DFT results

## SmSbO4 (P-1)
r²SCANh results
remark: 4f moments left out
net magnetic moment: 0.00 μB per atom

## CuCd2GaSe4 (I-42m), temperature: 300, grain: 20
Boltzmann equation in PET-MAD, on a structure that the potential relaxed and DFT didn't results
share of the lattice thermal conductivity that is tunnelling between modes at 300 K by the Boltzmann equation in a learned potential: 3.07 %
share of the heat-carrying phonons' scattering that is by four-phonon collisions at 300 K by the Boltzmann equation in a learned potential: 16.5 %
free path beyond which half of the heat is carried at 300 K by the Boltzmann equation in a learned potential: 109.0 nm
lattice thermal conductivity along a at 300 K by the Boltzmann equation in a learned potential: 3.86 W/(m K)
lattice thermal conductivity along b at 300 K by the Boltzmann equation in a learned potential: 3.86 W/(m K)
lattice thermal conductivity along c at 300 K by the Boltzmann equation in a learned potential: 3.87 W/(m K)

## trigonal BaGeTeO₆ (P312)
r²SCAN results
lattice thermal conductivity in its best direction at 300 K by the Boltzmann equation in r2SCAN: 10.10 W/(m K)

## trigonal NiVTe₂(0001) (P3̄m1)
r²SCAN+rVV10 results
work function: 4.89 eV

## cubic VPd₁₂ (Im3̄)
r²SCAN results
volume: 15.2 Å³ per atom

## AgGaGeS4 (I-4)
AMSET without the carriers' screening of phonons (r²SCAN's bands fitted to HSE06's, with spin-orbit coupling) results
share of polar phonons in the pure crystal's scattering of holes at 600 K: 91 %
ratio of the best axis's peak power factor with holes at 600 K by AMSET to the worst axis's at that doping: 1.3
peak power factor with holes at 600 K by AMSET along the best axis: 7.2 μW/(cm K²)
conductivity with 10¹⁹ holes per cm³ at 600 K by AMSET: 2 S/cm
mobility with 10¹⁹ holes per cm³ at 600 K by AMSET: 1 cm²/(V s)

## orthorhombic VCoB₃ (Cmcm), temperature: 300
Boltzmann equation in PET-MAD, on a structure that the potential relaxed and DFT didn't results
remark: without scattering by electrons; metallic, and in good metals electrons carry most of the heat; the lattice part leaves out scattering by electrons, so may be too high
lattice thermal conductivity along b at 300 K by the Boltzmann equation in a learned potential: 30.10 W/(m K)
lattice thermal conductivity along c at 300 K by the Boltzmann equation in a learned potential: 36.92 W/(m K)

## MoNiB2 (Pnma), (001) surface, no spin
r²SCAN results
surface energy: 2.53 J/m²